* LuMn2Al4 in I4/mmm, (110) surface: r2SCAN meta-GGA work function 3.57 eV
* (20-1) Zr2TiN2 surface in C2/m, #12: r2SCAN meta-GGA work function 2.97 eV
* (0001) TiNb3VTe2Se6 surface in P63/mmc, #194: GGA-PBEsol work function 3.64 eV
* MoCo in P21/m, (010) surface: GGA-PBEsol work function 4.83 eV
* (041) ZrPd2Pt surface in Cmcm, #63: r2SCAN meta-GGA work function 4.54 eV
* La2ZnO2 in I4/mmm, (001) surface: r2SCAN meta-GGA work function 3.34 eV
* (010) Mo6Co5Si7 surface in Ama2, #40, no spin: r2SCAN meta-GGA work function 4.35 eV
* (110) NbFeBe4 surface in F-43m, #216: r2SCAN meta-GGA work function 4.48 eV
* (301) ThMnAl surface in Imma, #74: r2SCAN meta-GGA work function 3.43 eV
* (0001) Li2VMo3N6 surface in P63/mcm, #193: r2SCAN meta-GGA work function 2.58 eV
* (0001) VZn2 surface in P6/mmm, #191: r²SCAN+D4 work function 3.39 eV
* ThFe2 in P63/mmc, (10-10) surface: r2SCAN meta-GGA work function 2.86 eV
* cubic sodium tungsten bronze (NaWO3), (310) surface: r2SCAN meta-GGA work function 3.87 eV
* (001) Co2CuAl3 surface in P4/mmm, #123: r2SCAN meta-GGA work function 4.50 eV
* (110) IrCuZn3 surface in Cmmm, #65: r2SCAN meta-GGA work function 4.11 eV
* Zr3O in R-3, (2-1-16) surface: r2SCAN meta-GGA work function 3.27 eV